Nb₃AsTe₃(10-10) in #176
functional: RPBE
adsorption energy of H by RPBE: -0.54 eV
adsorption energy of N by RPBE: -0.59 eV
adsorption energy of H less that of N by RPBE: 0.05 eV

hafnium niobium nitride (HfNbN₃) in #62
functional: DFT-HSE06
energy of the cheapest swap of two unlike atoms: 0.54 eV

scandium indium sulfide (ScIn₃S₆) in #141
functional: r2SCAN+rVV10
density: 4.13 g/cm³
energy above competing phases: 26 meV/atom
cohesive energy: 4.15 eV/atom

Y₂SiSe in #166, neutral missing Se atom
functional: r2SCAN+rVV10
change of the net moment by a vacancy: 0.00 μB

KAsBr₄ in #15
functional: r2SCAN+rVV10
bulk modulus: 16 GPa

Cs2MgTe2 in Ibam, (010) surface
functional: r2SCAN+rVV10
surface energy: 0.18 J/m2

antimonselite (Sb₂Se₃), start: r²SCAN
functional: GW (G₀W₀@r2SCAN)
theoretical band gap: 1.47 eV
lab value: band gap = 1.2 eV (orthorhombic)

lutetium gallium oxide (LuGaO₃) in #185
functional: HSE06 with spin-orbit coupling where it matters, at 300 K
density-of-states mass of the electrons in HSE06: 0.37 mₑ